Computed values

SrAgSi3 (strontium silver silicide) (I4mm)
functional: WC
D(E) averaged from about 0.2 eV below to about 0.2 eV above EF: 0.234 states/eV per atom